DFT results

rVV10 predicts that AgNCO (Cmcm, #63) ((010) plane strained biaxially by +1.6%, remaining dimensions unchanged) has an energy relative to the unstrained cell of 1.118 meV/atom and a mean in-plane stress, positive in tension of 0.693 GPa.

PBEsol predicts that Ga<sub>2</sub>PAs (P3m1, #156) (+2.25% [11-20]/[1-100] shear strain) has an energy relative to the unstrained cell of 1.632 meV/atom and a shear stress of 1.089 GPa.

r2SCAN predicts that tetragonal SrMoO<sub>4</sub> (biaxially strained by +1.5% in the (100) plane) has an energy relative to the unstrained cell of 2.170 meV/atom and a mean in-plane stress, positive in tension of 1.565 GPa.

MS0 gives KCd<sub>2</sub>InSe<sub>4</sub> (I-42m, #121) (biaxially strained by +2% in the (001) plane) (remark: doubtful: it relaxed to a cell whose proportions differ from the given one's by over 8%) an energy relative to the unstrained cell of 1.545 meV/atom and a mean in-plane stress, positive in tension of 0.322 GPa.

MACE-MPA-0 (machine-learned potential) gives SrHfO<sub>3</sub> (Cmcm, #63) (biaxially strained by -1.5% in the (010) plane) an energy relative to the unstrained cell of 5.254 meV/atom and a mean in-plane stress, positive in tension of -3.841 GPa.

PET-MAD-S 1.6 (machine-learned potential) gives MgZr<sub>3</sub> (I4/mmm, #139) (biaxially strained by -1.5% in the (001) plane) an energy relative to the unstrained cell of 1.795 meV/atom and a mean in-plane stress, positive in tension of -0.941 GPa.

optPBE-vdW predicts that Na<sub>2</sub>Pd<sub>3</sub>O<sub>4</sub> (Immm, #71) (uniaxially strained by +2% along [001], zero transverse strain) has an energy relative to the unstrained cell of 1.487 meV/atom and a uniaxial stress, positive in tension of 2.144 GPa.

vdW-DF3-opt1 gives wurtzite ZnTe (P63mc) (-2.4% biaxial strain in the (10-10) plane) an energy relative to the unstrained cell of 10.93 meV/atom and a mean in-plane stress, positive in tension of -2.350 GPa.

PBEsol+D3 predicts that BaSrTe2 (R-3m) (+3% uniaxial strain along [11-20], other dimensions held) has an energy relative to the unstrained cell of 6.349 meV/atom and a uniaxial stress, positive in tension of 1.747 GPa.

PBEsol gives Al<sub>5</sub>AsSb<sub>4</sub> (R3m, #160) (+2.25% [0001]/[11-20] shear strain) an energy relative to the unstrained cell of 1.180 meV/atom and a shear stress of 0.603 GPa.

SevenNet-0 (machine-learned potential) predicts that B20 PtAl (P2<sub>1</sub>3, #198) (+0.75% [110]/[001] shear strain) has an energy relative to the unstrained cell of 0.089 meV/atom and a shear stress of 0.254 GPa.

SevenNet-0 (machine-learned potential) predicts that Al<sub>5</sub>Sb<sub>3</sub>As<sub>2</sub> (Cm, #8) ((001) plane strained biaxially by +2.25%, remaining dimensions unchanged) has an energy relative to the unstrained cell of 9.975 meV/atom and a mean in-plane stress, positive in tension of 2.500 GPa.

rev-vdW-DF2 gives CdZn2SSe2 (Cm) (+3% uniaxial strain along [100], other dimensions held) an energy relative to the unstrained cell of 7.847 meV/atom and a uniaxial stress, positive in tension of 2.946 GPa.

r2SCAN gives RbSc<sub>2</sub>Cl<sub>7</sub> (Cmmm, #65) (biaxially strained by +1.5% in the (001) plane) an energy relative to the unstrained cell of 3.587 meV/atom and a mean in-plane stress, positive in tension of 1.401 GPa.

PBEsol gives Sr<sub>2</sub>ScO<sub>3</sub>Cl (P4/nmm, #129) (+1.5% strain applied along the [110] axis) an energy relative to the unstrained cell of 1.815 meV/atom and a uniaxial stress, positive in tension of 2.354 GPa.

PBEsol gives Mg<sub>2</sub>CdZnO<sub>4</sub> (R-3m, #166) (+1% strain applied along the [0001] axis) an energy relative to the unstrained cell of 0.693 meV/atom and a uniaxial stress, positive in tension of 2.465 GPa.

r2SCAN+SOC predicts that delafossite YCuO2 (R-3m) (-1% biaxial strain in the (11-20) plane) has an energy relative to the unstrained cell of 2.558 meV/atom and a mean in-plane stress, positive in tension of -2.695 GPa.

r2SCAN predicts that B<sub>2</sub>AsSb (R3m, #160) (+1.5% strain applied along the [1-100] axis) has an energy relative to the unstrained cell of 2.711 meV/atom and a uniaxial stress, positive in tension of 3.646 GPa.

GFN1-xTB (tight binding) gives B3 BeSe (biaxially strained by -1.5% in the (001) plane) an energy relative to the unstrained cell of 4.145 meV/atom and a mean in-plane stress, positive in tension of -2.663 GPa.

AM05 predicts that ZrSi<sub>2</sub>C<sub>3</sub> (Imm2, #44) (+3% strain applied along the [010] axis) has an energy relative to the unstrained cell of 5.907 meV/atom and a uniaxial stress, positive in tension of 5.287 GPa.

PET-MAD-S 1.6 (machine-learned potential) predicts that CdZn<sub>5</sub>S<sub>4</sub>Se<sub>2</sub> (P3m1, #156) (+2.25% [0001]/[11-20] shear strain) has an energy relative to the unstrained cell of 0.777 meV/atom and a shear stress of 0.523 GPa.

PBEsol predicts that MgCN<sub>2</sub> (R-3m, #166) (+1% strain applied along the [0001] axis) has an energy relative to the unstrained cell of 1.085 meV/atom and a uniaxial stress, positive in tension of 3.444 GPa.

PBEsol predicts that Ga2CS (I-42d) (-1.2% biaxial strain in the (100) plane) has an energy relative to the unstrained cell of 2.605 meV/atom and a mean in-plane stress, positive in tension of -2.256 GPa.

LDA gives FeSi (Pm-3m, #221) ((110) plane strained biaxially by +2%, remaining dimensions unchanged) an energy relative to the unstrained cell of 14.69 meV/atom and a mean in-plane stress, positive in tension of 11.15 GPa.

PBEsol predicts that GeSi<sub>7</sub> (P-43m, #215) (uniaxially strained by +2.4% along [111], zero transverse strain) has an energy relative to the unstrained cell of 6.642 meV/atom and a uniaxial stress, positive in tension of 4.305 GPa.

LDA gives B1 PbSe (+1.5% [110]/[001] shear strain) an energy relative to the unstrained cell of 0.180 meV/atom and a shear stress of 0.192 GPa.

PBEsol predicts that Cu<sub>2</sub>InAlS<sub>4</sub> (I-42m, #121) (-4.5% strain applied along the [001] axis) has an energy relative to the unstrained cell of 6.499 meV/atom and a uniaxial stress, positive in tension of -2.277 GPa.

PBEsol gives HfTi<sub>3</sub>Si<sub>2</sub>C<sub>6</sub> (P3m1, #156) (biaxially strained by +1.5% in the (0001) plane) an energy relative to the unstrained cell of 5.486 meV/atom and a mean in-plane stress, positive in tension of 4.622 GPa.

PET-OMat-S+D3(BJ) (machine-learned potential) predicts that Mg<sub>2</sub>Cd<sub>3</sub>S<sub>3</sub>Te<sub>2</sub> (R3m, #160) (uniaxially strained by +1.6% along [11-20], zero transverse strain) has an energy relative to the unstrained cell of 1.557 meV/atom and a uniaxial stress, positive in tension of 1.116 GPa.

LDA predicts that CsIF<sub>6</sub> (R-3, #148) (biaxially strained by +1% in the (10-10) plane) has an energy relative to the unstrained cell of 0.522 meV/atom and a mean in-plane stress, positive in tension of 0.504 GPa.

rVV10 predicts that Ba<sub>2</sub>BiSbO<sub>6</sub> (C2/m, #12) (+2% strain applied along the [100] axis) has an energy relative to the unstrained cell of 2.994 meV/atom and a uniaxial stress, positive in tension of 3.030 GPa.

PBEsol gives CsK<sub>2</sub>RbAu<sub>2</sub>P<sub>2</sub> (Pm, #6) (biaxially strained by +2% in the (001) plane) an energy relative to the unstrained cell of 1.444 meV/atom and a mean in-plane stress, positive in tension of 0.374 GPa.